the clean (111) surface of Cu2O following HCl adsorption to a coverage of 0.8 molecules/nm² (periodic surface cell, 1.24 nm² in area) was studied in r2SCAN+rVV10 (remark: a rebuilt layer, which a real surface needn't reach; from a provisional projection; its electronic state is in doubt), where its average Cl–Cu ICOHP of added Cl bonded to 2 Cu equals -2.36 eV and its average Cl–Cu ICOBI of added Cl atoms coordinated to 2 Cu equals 0.35.